Calculated properties

* O vacancy with 2 N in place of 2 O beside it near the interface of SiO2 on the polar faces of GaN, 0.7 Å into the amorphous SiO2 from interface 1, the Ga face, (0001), of GaN against SiO2: HSE06 (remark: one site in one model; the defect moves or rebonds away from this site; includes a wider rearrangement of the stack; this method missed its lab check) ε(+1/0) − E_VBM, GaN 1.16 eV